DFT results

DFT (PBEsol) predicts that Zr substituting for Nb in NbMoAl6 in C2/m (1 in 4) has a density of states N(E) averaged over approximately E$_F$ ± 0.4 eV of 0.301 states/eV per atom, a spin polarisation near the Fermi level of 13.79 %, a total magnetic moment per cell of 1.5 Bohr magnetons and a largest single-site spin moment (m$_{max}$) of 0.310 Bohr magnetons.
PBEsol+DMFT gives Ta4CoNiAl6 in P2/m a largest long-lived d-shell local moment in the paramagnetic state of 0.274 Bohr magnetons, a highest instantaneous on-site magnetic moment of the d electrons of 1.410 Bohr magnetons and a quasiparticle mass enhancement factor m*/m$_b$ of 1.150.
DFT (PBEsol) predicts that V3MoRu12 in Imm2 has a Hill shear modulus of 141.9 GPa, a Young's modulus E in the Hill approximation of 369.0 GPa, a maximum phonon frequency at Γ (simulation cell) of 260.7 cm-1, a VRH Poisson's ratio of 0.300, a longitudinal wave velocity of the polycrystalline aggregate of 6.621 km s⁻¹ and a polycrystalline transverse sound velocity of 3.540 km s⁻¹.
DFT (PBEsol) predicts that a Mn-for-Co substitution in L12 CoPt$_3$ (sublattice concentration 1/8) has a substitution energy of -0.9 eV.